With r²SCAN+rVV10, we obtain for the (001) surface of YAsTe in Pnma (ending in Y over Te) a specific surface energy of 1.0 J m⁻².

With r2SCAN meta-GGA, we obtain for a (111)-oriented surface of Heusler SnCuNi2 (a half layer of Cu termination above Ni) a specific surface energy of 1.6 J m⁻².

Calculations on a (110)-oriented surface of SnSc3B in Pm-3m, no. 221 (a half layer of Sc termination above ScSnB) with r2SCAN meta-GGA yield a specific surface energy of 1.6 J m⁻².

With r2SCAN meta-GGA, we obtain for a (0001)-oriented surface of NiAs-type CrSb (a half layer of Cr termination above Sb) a specific surface energy of 1.2 J m⁻².

Calculations on a (10-2)-oriented surface of Tutton salt Cs2Fe(SO4)2·6H2O (H (out of OH) termination above O, 2 H, H, O (out of OH) and OH) with r²SCAN+U yield a specific surface energy of 0.3 J m⁻².

Calculations on a (21-31)-oriented surface of VY6O12 in R-3, no. 148 (O termination above O and 2 O) with r2SCAN meta-GGA yield a specific surface energy of 0.7 J m⁻².

With r2SCAN meta-GGA, we obtain for the (10-11) surface of Ti10Si7 in P-31m (ending in Ti over Si) a specific surface energy of 2.0 J m⁻².

With r2SCAN meta-GGA, we obtain for a (011)-oriented surface of MoTiN2 in Pmmn, no. 59 (Ti termination above 2 N) a specific surface energy of 2.5 J m⁻².

With r²SCAN+rVV10, we obtain for the (101) surface of AgSb2F12 in P-1 (ending in 2 F over F) a specific surface energy of 0.2 J m⁻².

Calculations on the (131) surface of La6P5 in C2/m (ending in La6P5 over La6P5) with r²SCAN+rVV10 yield a specific surface energy of 0.8 J m⁻².

Calculations on a (10-11)-oriented surface of Bi10Te3 in R-3m, no. 166 (Bi termination above Te, Bi, Bi, Bi, Bi, Te, Bi, Bi and Bi) with r²SCAN+rVV10 yield a specific surface energy of 0.6 J m⁻².

With r2SCAN meta-GGA, we obtain for a (100)-oriented surface of FeB-type ThSi (Th termination above Si) a specific surface energy of 1.7 J m⁻².

Calculations on a (20-1)-oriented surface of Nb5TiC4 in C2/m, no. 12 (1.5 Nb (out of 2 Nb) termination above 2 C) with r2SCAN meta-GGA yield a specific surface energy of 3.1 J m⁻².

Calculations on a (010)-oriented surface of Sn2Ba3O7 in Cmmm, no. 65 (O termination above Ba) with r²SCAN+rVV10 yield a specific surface energy of 0.2 J m⁻².

With r2SCAN meta-GGA, we obtain for a (100)-oriented surface of topaz-type Al2GeO4F2 (2 O termination above O) a specific surface energy of 1.8 J m⁻².

Calculations on the (110) surface of MgCd4S5 in I-4 (ending in half a plane of S over Cd, S and Cd) with r²SCAN+rVV10 yield a specific surface energy of 0.9 J m⁻².